| Formula | Space group | Case | Theory | Remark | Volume [Å^3/atom] |
|---|---|---|---|---|---|
| Ag<sub>3</sub>BiSe<sub>4</sub> | I-42m | +2.4% biaxial strain in the (001) plane | r2SCAN meta-GGA | - | 28.5 |
| NbSn<sub>2</sub>Se<sub>2</sub>S<sub>4</sub> | C2/m | +0.75% biaxial strain in the (001) plane | r2SCAN+D3(BJ) | - | 23.7 |
| VAg3 | I4/mmm | - | SevenNet-l3i5 (machine-learned potential) | not the ground state | 17.5 |
| Li<sub>2</sub>ThBi<sub>2</sub> | P-3m1 | - | LDA+SOC | - | 27.0 |
| ordered Ba<sub>2.5</sub>Sr<sub>0.5</sub>Ti<sub>2</sub>O<sub>7</sub> | Amm2 | at 3 GPa | PET-OMat-S (machine-learned potential) | - | 14.1 |
| AgCu<sub>3</sub>Al<sub>6</sub> | P3m1 | - | HSE06 hybrid DFT | - | 15.6 |
| Ti<sub>2</sub>Co<sub>3</sub>Ir | R-3m | - | PET-OMat-S (machine-learned potential) | - | 13.2 |
| V<sub>2</sub>Ir<sub>3</sub>Zn | P4/mmm | at 3 GPa | PET-MAD-S 1.6 (machine-learned potential) | - | 13.5 |